{"compound": "TiRu₅Si₄", "space_group": "P4/mmm, No. 123", "method": "DFT-HSE06", "DOS within ~0.2 eV of EF [states/eV per atom]": 0.161}
{"compound": "Au2Ag3Zn6", "system": "(001) film, about 10 Å thick (on the ordered crystal's own axes), with Pt for the outermost Au", "method": "DFT-PBEsol", "DOS within ~0.2 eV of EF [states/eV per atom]": 0.329}
{"compound": "Fe4Pd3Ni", "space_group": "C2/m", "system": "(010) surface, 4.1 Å film", "method": "DFT-PBEsol", "DOS within ~0.2 eV of EF [states/eV per atom]": 0.906, "near-EF spin polarization [%]": -61.39, "max. atomic spin moment ms [μ_B]": 3.077}
{"compound": "Ca₂YAg", "space_group": "P4mm, No. 99", "system": "(110) surface, 12.9 Å film", "method": "r2SCAN+SOC", "remark": "doubtful", "DOS within ~0.2 eV of EF [states/eV per atom]": 0.996}
{"compound": "MnPdP", "space_group": "P4/nmm, No. 129", "system": "(100) surface, 5.4 Å film", "method": "DFT-HSE06", "DOS within ~0.2 eV of EF [states/eV per atom]": 0.282, "near-EF spin polarization [%]": 76.64, "max. atomic spin moment ms [μ_B]": 4.215}
{"compound": "V", "space_group": "Im-3m, No. 229", "system": "(001) surface, 7.4 Å film", "method": "DFT-PBEsol", "DOS within ~0.2 eV of EF [states/eV per atom]": 1.078}
{"compound": "V₄Rh", "space_group": "C2/m, No. 12", "system": "(010) surface, 4.1 Å film", "method": "DFT-r2SCAN", "DOS within ~0.2 eV of EF [states/eV per atom]": 1.082}
{"compound": "TiWN₂", "space_group": "P3m1, No. 156", "system": "(11-20) surface, 4.6 Å film", "method": "DFT-r2SCAN", "DOS within ~0.2 eV of EF [states/eV per atom]": 0.372}
{"compound": "WTi₃C₄", "space_group": "I4/mmm, No. 139", "system": "(100) surface, 4.3 Å film", "method": "DFT-PBEsol", "remark": "doubtful", "DOS within ~0.2 eV of EF [states/eV per atom]": 0.403}
{"compound": "bcc Fe", "space_group": "Im-3m", "system": "(110) surface, 7.9 Å film", "method": "DFT-r2SCAN", "DOS within ~0.2 eV of EF [states/eV per atom]": 1.016, "near-EF spin polarization [%]": -73.22, "max. atomic spin moment ms [μ_B]": 2.942, "orbital moment m_orb of the most strongly magnetic element [μ_B]": 0.040}
{"compound": "NbMnRuIr", "space_group": "F-43m, No. 216", "system": "(110) surface, 6.5 Å film", "method": "DFT-r2SCAN", "DOS within ~0.2 eV of EF [states/eV per atom]": 0.670, "near-EF spin polarization [%]": 25.85, "max. atomic spin moment ms [μ_B]": 4.232}
{"compound": "Ti4IrCu", "system": "(110) film, about 8 Å thick, with Au for the outermost Cu", "method": "DFT-HSE06", "DOS within ~0.2 eV of EF [states/eV per atom]": 0.472, "near-EF spin polarization [%]": -5.80, "max. atomic spin moment ms [μ_B]": 1.006}